Computed values

hexagonal ZnTe (space group P63mc) by Stillinger-Weber (force field) → shear modulus (Hill average) 20.11 GPa, Young's modulus (Hill average) 53.35 GPa, elastic constant C11 79.44 GPa, elastic constant C12 38.49 GPa, elastic constant C13 35.94 GPa, elastic constant C33 81.78 GPa; vs measured: ZnTe (F-43m): shear modulus = 23.5 GPa, Young's modulus = 60 GPa (polycrystal, 298 K)
CdCo2SnO6 (space group R3) by PET-OMat-S (machine-learned potential) → shear modulus (Hill average) 74.90 GPa, Young's modulus (Hill average) 193.0 GPa, elastic constant C11 260.8 GPa, elastic constant C12 109.4 GPa, elastic constant C13 99.84 GPa, elastic constant C33 233.3 GPa
As2Os2O7 (space group Fd-3m) by SevenNet-0 (machine-learned potential) → shear modulus (Hill average) 83.78 GPa, Young's modulus (Hill average) 224.4 GPa, elastic constant C11 335.4 GPa, elastic constant C12 181.8 GPa, elastic constant C44 88.76 GPa, Poisson's ratio (Hill average) 0.340
Ba2CaTi3O9 (space group P-3m1) by MACE-MPA-0+D3(BJ) (machine-learned potential) → shear modulus (Hill average) 106.9 GPa, Young's modulus (Hill average) 268.4 GPa, elastic constant C11 337.5 GPa, elastic constant C12 111.5 GPa, elastic constant C13 103.7 GPa, elastic constant C33 335.4 GPa
Ti2MoPtSi4 (space group Pm) by PET-OMAD-S (machine-learned potential) → shear modulus (Hill average) 55.32 GPa, Young's modulus (Hill average) 149.2 GPa, Poisson's ratio (Hill average) 0.348, longitudinal speed of sound in a polycrystal 5.730 km/s, transverse speed of sound in a polycrystal 2.767 km/s, elastic Debye temperature 381.2 K
Al5N2P2As (space group I-4m2) by MACE-MPA-0 (machine-learned potential) (remark: doubtful: it relaxed to a cell whose proportions differ from the given one's by over 8%) → shear modulus (Hill average) 36.96 GPa, Young's modulus (Hill average) 99.19 GPa, elastic constant C11 137.3 GPa, elastic constant C12 70.84 GPa, elastic constant C13 97.63 GPa, elastic constant C33 146.9 GPa
SnGeSi6 (space group R3m) by r²SCAN → shear modulus (Hill average) 58.79 GPa, Young's modulus (Hill average) 143.2 GPa, elastic constant C11 169.9 GPa, elastic constant C12 46.34 GPa, elastic constant C13 37.69 GPa
AuCu3-type LuGa3 by PET-OMAD-S (machine-learned potential) → shear modulus (Hill average) 33.57 GPa, Young's modulus (Hill average) 87.01 GPa, elastic constant C11 110.7 GPa, elastic constant C12 51.30 GPa, elastic constant C44 36.42 GPa, Poisson's ratio (Hill average) 0.296
Cd2HgTe3 (space group I-4m2) by GGA-PBE → shear modulus (Hill average) 13.33 GPa, Young's modulus (Hill average) 35.53 GPa, elastic constant C11 56.95 GPa, elastic constant C12 19.64 GPa, elastic constant C13 29.79 GPa, elastic constant C33 45.68 GPa
luzonite-type In0.75Ga0.25As (space group P-43m) by GGA-PBEsol → shear modulus (Hill average) 28.32 GPa, Young's modulus (Hill average) 73.13 GPa, elastic constant C11 83.61 GPa, elastic constant C12 45.66 GPa, elastic constant C44 37.05 GPa, Poisson's ratio (Hill average) 0.291
NaLaMn2O6 (space group P4/mmm) by MACE-MPA-0 (machine-learned potential) (remark: not the ground state) → shear modulus (Hill average) 78.15 GPa, Young's modulus (Hill average) 198.9 GPa, elastic constant C11 268.0 GPa, elastic constant C12 87.17 GPa, elastic constant C13 91.65 GPa, elastic constant C33 235.8 GPa
CuAu-ordered In0.5Ga0.5Sb by DFT-LDA (remark: doubtful) → shear modulus (Hill average) 24.74 GPa, Young's modulus (Hill average) 63.81 GPa, elastic constant C11 83.44 GPa, elastic constant C12 29.43 GPa, elastic constant C13 38.07 GPa, elastic constant C33 76.68 GPa
wurtzite InP (space group P63mc) by MACE-MPA-0 (machine-learned potential) → shear modulus (Hill average) 28.24 GPa, Young's modulus (Hill average) 74.01 GPa, elastic constant C11 105.4 GPa, elastic constant C12 55.41 GPa, elastic constant C13 37.12 GPa, elastic constant C33 115.7 GPa; vs measured: InP (F-43m): shear modulus = 34 GPa, Young's modulus = 86 GPa
Mn2Ir4HgGe (space group R-3m) by SevenNet-l3i5 (machine-learned potential) → shear modulus (Hill average) 32.11 GPa, Young's modulus (Hill average) 89.72 GPa, elastic constant C11 306.8 GPa, elastic constant C12 187.3 GPa, elastic constant C13 76.02 GPa, elastic constant C33 155.0 GPa
ordered CuSn0.5Si0.25Ge0.25O3 (space group R3) by MACE-MPA-0 (machine-learned potential) → shear modulus (Hill average) 55.50 GPa, Young's modulus (Hill average) 151.4 GPa, elastic constant C11 284.5 GPa, elastic constant C12 164.9 GPa, elastic constant C13 130.2 GPa, elastic constant C33 263.0 GPa
Ga3P2Sb (space group I-4m2) by PBE+D3 → shear modulus (Hill average) 39.65 GPa, Young's modulus (Hill average) 98.61 GPa, elastic constant C11 128.3 GPa, elastic constant C12 20.47 GPa, elastic constant C13 44.62 GPa
TaNb6P7 (space group P-6m2) by PET-MAD-S 1.6 (machine-learned potential) → shear modulus (Hill average) 112.1 GPa, Young's modulus (Hill average) 275.6 GPa, elastic constant C11 262.6 GPa, elastic constant C12 96.69 GPa, elastic constant C13 119.9 GPa, elastic constant C33 350.2 GPa
zinc-blende AlN by TPSS → shear modulus (Hill average) 121.2 GPa, Young's modulus (Hill average) 302.6 GPa, elastic constant C11 287.8 GPa, elastic constant C12 157.1 GPa, elastic constant C44 183.0 GPa; vs measured: AlN (P63mc): shear modulus = 131 GPa (ceramic, average over several tests, plate impact tests), Young's modulus = 330 GPa (commercial ceramic)
Sn2CdSeTe2 (space group P3m1), on the lattice of Sn2GeSeTe2 by GGA-PBEsol → shear modulus (Hill average) 21.06 GPa, Young's modulus (Hill average) 55.94 GPa, elastic constant C11 83.72 GPa, elastic constant C12 36.21 GPa, elastic constant C13 44.13 GPa, elastic constant C33 72.60 GPa
ordered InP0.5As0.5 (space group P-4m2) by GGA-PBE (remark: doubtful) → shear modulus (Hill average) 26.52 GPa, Young's modulus (Hill average) 68.29 GPa, elastic constant C11 94.00 GPa, elastic constant C12 25.13 GPa, elastic constant C13 41.59 GPa, elastic constant C33 77.74 GPa
TiSiC2 (space group P63mc) by GGA-PBE → shear modulus (Hill average) 75.55 GPa, Young's modulus (Hill average) 198.8 GPa, elastic constant C11 332.8 GPa, elastic constant C12 110.3 GPa, elastic constant C13 94.50 GPa
Pd3Au2CuSn2 (space group Pmm2) by MACE-MPA-0 (machine-learned potential) → shear modulus (Hill average) 20.24 GPa, Young's modulus (Hill average) 57.35 GPa, Poisson's ratio (Hill average) 0.417, longitudinal speed of sound in a polycrystal 3.396 km/s, transverse speed of sound in a polycrystal 1.283 km/s, elastic Debye temperature 168.2 K
ordered Sc0.8Al0.2N (space group C2/m) by PET-MAD-S 1.6 (machine-learned potential) → shear modulus (Hill average) 164.4 GPa, Young's modulus (Hill average) 389.4 GPa, Poisson's ratio (Hill average) 0.184, longitudinal speed of sound in a polycrystal 9.944 km/s, transverse speed of sound in a polycrystal 6.186 km/s, elastic Debye temperature 921.1 K
TiBiSc2O6 (space group R3) by PET-OMat-S (machine-learned potential) → shear modulus (Hill average) 45.22 GPa, Young's modulus (Hill average) 121.6 GPa, elastic constant C11 225.2 GPa, elastic constant C12 125.5 GPa, elastic constant C13 99.92 GPa, elastic constant C33 135.0 GPa
Pd3AgSn (space group R3m) by PET-OMat-S (machine-learned potential) → shear modulus (Hill average) 12.48 GPa, Young's modulus (Hill average) 35.95 GPa, Poisson's ratio (Hill average) 0.440, longitudinal speed of sound in a polycrystal 3.377 km/s, transverse speed of sound in a polycrystal 1.103 km/s, elastic Debye temperature 143.5 K
SrZrPt2Bi2 (space group R3m) by PET-MAD-S 1.6 (machine-learned potential) → shear modulus (Hill average) 31.16 GPa, Young's modulus (Hill average) 80.52 GPa, elastic constant C11 133.3 GPa, elastic constant C12 58.82 GPa, elastic constant C13 40.63 GPa, elastic constant C33 71.49 GPa
Ta4Nb3C7 (space group R-3m) by PET-OMat-S (machine-learned potential) → shear modulus (Hill average) 169.8 GPa, Young's modulus (Hill average) 428.8 GPa, elastic constant C11 516.4 GPa, elastic constant C12 176.4 GPa, elastic constant C13 212.5 GPa, elastic constant C33 479.8 GPa
BaSe (space group Fm-3m), on the lattice of BaS by PBE+SOC → shear modulus (Hill average) 26.11 GPa, Young's modulus (Hill average) 68.00 GPa, elastic constant C11 134.1 GPa, elastic constant C12 18.77 GPa, elastic constant C44 14.37 GPa, Poisson's ratio (Hill average) 0.302
Ni2CoPtAl4 (space group P4/mmm) by MACE-MPA-0 (machine-learned potential) → shear modulus (Hill average) 67.23 GPa, Young's modulus (Hill average) 179.8 GPa, elastic constant C11 246.2 GPa, elastic constant C12 144.7 GPa, elastic constant C13 165.3 GPa, elastic constant C33 213.7 GPa
SrNbO3 (space group Pm-3m), on the lattice of SrFeO3 by GGA-PBE → shear modulus (Hill average) 126.6 GPa, Young's modulus (Hill average) 338.2 GPa, elastic constant C11 691.8 GPa, elastic constant C12 169.9 GPa, elastic constant C44 74.38 GPa, Poisson's ratio (Hill average) 0.336
LiCaAgAl (space group F-43m) by PET-OMAD-S (machine-learned potential) → shear modulus (Hill average) 11.27 GPa, Young's modulus (Hill average) 31.24 GPa, elastic constant C11 54.63 GPa, elastic constant C12 41.12 GPa, elastic constant C44 15.88 GPa, Poisson's ratio (Hill average) 0.386
TlI (space group Cmcm) by optB88-vdW → shear modulus (Hill average) 7.13 GPa, Young's modulus (Hill average) 18.73 GPa, Poisson's ratio (Hill average) 0.314